compound & case & method & remark & molar reaction entropy ΔrS at T = 298 K and p = 1 bar [J/(mol K)] & zero-point vibrational energy contribution to the heat of reaction [kJ mol⁻¹] \\
\hline
gas-phase reaction SiH2Cl2 + HCOOH → SiHCl2OCHO + H2 & - & ωB97X-D3(BJ) & - & -38.4 & -19.2 \\
the gas-phase abstraction ZrCl4 + SiCl3 → ZrCl3 + SiCl4 & - & ωB97X-D3(BJ) & - & -9.4 & 1.6 \\
the gas-phase reaction Hf(CH3O)(MeCp)2(CH3) + Si(NH2)4 → Hf(NHSi(NH2)3)(CH3O)(MeCp)2 + CH4 & second reactant: a molecular model of an amino group; surface modeled: silicon nitride & ωB97X-D3(BJ) & - & -37.9 & -1.8 \\
gas-phase addition of CH4 to MoO2F2 to form Mo(CH3O)(OH)F2 & - & ωB97X-D3(BJ) & - & -93.9 & 8.3 \\
O-atom transfer MoI4(g) + N2O(g) → MoOI4(g) + N2(g) & - & ωB97X-D3(BJ) & - & 0.3 & -7.1 \\
insertion reaction YCl3 + SiH2 → Y(SiH2Cl)Cl2 in the gas phase & - & ωB97X-D3(BJ) & the bond is only partly broken in the product & -147.6 & 14.3 \\
gas-phase addition of Si2H6 to MoO2Br2 to form Mo(SiH3O)2Br2 & - & ωB97X-D3(BJ) & - & -137.3 & 9.4 \\
gas-phase oxidative addition IrCp + SiH2Cl2 → IrH(SiHCl2)Cp & - & ωB97X-D3(BJ) & - & -194.0 & 8.5 \\
gas-phase reaction CuCl + HCOOH → Cu(HCOO) + HCl & - & ωB97X-D3(BJ) & - & -11.6 & -12.9 \\
gas-phase oxidative addition of HCl to MoI4 to form MoHClI4 & - & ωB97X-D3(BJ) & - & -134.3 & 7.2 \\
gas-phase abstraction Ru(C2H5)Cp(CO)2 + OH → Ru(CH3CH)Cp(CO)2 + H2O & - & ωB97X-D3(BJ) & - & 19.1 & -4.3 \\
gas-phase abstraction Ir(MeCp)(cod) + H → Ir(cyclo[CH2CH2CHCHCH2CHCHCH])(MeCp) + H2 & cod: 1,5-cyclooctadiene & ωB97X-D3(BJ) & - & 27.8 & -12.0 \\
gas-phase abstraction Rh(MeCp)(chd) + H → Rh(cyclo[C(CH2)CHCHCHCH])(chd) + H2 & chd: 1,3-cyclohexadiene & ωB97X-D3(BJ) & - & 18.2 & -10.0 \\
gas-phase reaction Hf(CH3O)3Cp + SiH3NHSiH3 → Hf(N(SiH3)2)(CH3O)2Cp + CH3OH & second reactant: a molecular model of an imide bridge; surface modeled: silicon nitride & ωB97X-D3(BJ) & - & -36.1 & 2.1 \\
gas-phase protolysis Ni(acac)2 + HCl → Ni(acac)Cl + Hacac & Hacac: acetylacetone (enol), acac: acetylacetonate & ωB97X-D3(BJ) & a ground state's spin is unsure & 44.6 & 11.6 \\
gas-phase reaction HfCp2Cl2 + C6H5OH → Hf(OC6H5)Cp2Cl + HCl & second reactant: a molecular model of a phenolic hydroxyl; surface modeled: an oxidised carbon mask, or a resist & ωB97X-D3(BJ) & - & -35.0 & -12.8 \\
gas-phase silylation Rh(EtCp)(CO)2 + SiH4 → Rh(SiH3)(CO)2 + EtCpH & EtCpH: 1-ethylcyclopentadiene & ωB97X-D3(BJ) & - & 52.1 & 5.1 \\
gas-phase reaction Hf(N(CH3)2)3Cp + Si(OH)(NH2)3 → Hf(OSi(NH2)3)(N(CH3)2)2Cp + HN(CH3)2 & second reactant: a molecular model of a silanol on nitride; surface modeled: silicon nitride & ωB97X-D3(BJ) & - & -22.5 & 5.3 \\
gas-phase abstraction Ni(dmap)2 + OH → Ni(CH3N(CH3)CHCH(CH3)O)(dmap) + H2O & dmap: 1-dimethylamino-2-propoxide & ωB97X-D3(BJ) (ωB97X-V for some structures) & spin-contaminated & 45.0 & -8.5 \\
the gas-phase reaction C6H5NH2 + Si(O)(OSiH3)2 → Si(OH)(OSiH3)2(NHC6H5) & second reactant: a molecular model of a silanone, which is an Si=O; surface modeled: silica & ωB97X-D3(BJ) & - & -178.7 & 4.6 \\
gas-phase reaction AlH(CH3)2 + HCl → Al(CH3)2Cl + H2 & - & ωB97X-D3(BJ) & - & -24.2 & -3.4 \\
reaction HfF4(g) + SiH3N(CH3)2(g) → Hf(N(CH3)2)F3(g) + SiH3F(g) (ligand exchange) & - & ωB97X-D3(BJ) & - & 6.7 & -1.3 \\
abstraction reaction PtCl2(CO)2 + CH3 → PtCl(CO)2 + CH3Cl in the gas phase & - & ωB97X-D3(BJ) & - & 30.4 & 13.2 \\
the gas-phase abstraction TaF5 + SiH3 → TaF4 + SiH3F & - & ωB97X-D3(BJ) & - & 12.1 & 8.4 \\
gas-phase oxidative addition Ru(dmbd)(CO)2 + CH3OH → RuH(CH3O)(dmbd)(CO)2 & dmbd: 2,3-dimethylbutadiene & ωB97X-D3(BJ) & a species has a lower, rearranged form; the path may end in a higher isomer of the product & -175.9 & -2.9 \\
gas-phase oxidative addition of CH3OH to RhCl(CO)2 to form RhH(CH3O)Cl(CO)2 & - & ωB97X-D3(BJ) & - & -167.5 & -1.6 \\
the gas-phase protolysis NiCp2 + HCl → NiCpCl + CpH & - & ωB97X-D3(BJ) & - & 39.6 & 10.0 \\
vapor-phase conversion of SnCl4 and AlH(CH3)2 into SnHCl3 and Al(CH3)2Cl by exchange of ligands & - & ωB97X-D3(BJ) & - & 12.3 & 3.3 \\
reaction of Sn(CH3)4 with SiH4 to form Sn(SiH3)(CH3)3 and CH4 in the gas phase & - & ωB97X-D3(BJ) & - & 10.8 & 6.0 \\
gas-phase reaction HF + cyclo[OSiH2OSiH2OSiH2] → HOSiH2OSiH2OSiH2F & second reactant: a molecular model of a siloxane ring of three Si; surface modeled: silica & ωB97X-D3(BJ) & - & -98.3 & 8.0 \\
gas-phase reaction Si(CH3)2(N(CH3)2)2 + cyclo[CH2SiH2CH2SiH2] → Si(CH3)2(N(CH3)2)(CH2SiH2CH2SiH2N(CH3)2) & second reactant: a molecular model of a carbosilane ring of two Si; surface modeled: a low-k organosilicate & ωB97X-D3(BJ) & - & -167.8 & 7.9 \\
gas-phase reaction HfCp2Cl2 + Si(OH)(NH2)3 → Hf(OSi(NH2)3)Cp2Cl + HCl & second reactant: a molecular model of a silanol on nitride; surface modeled: silicon nitride & ωB97X-D3(BJ) & - & -44.7 & -10.5 \\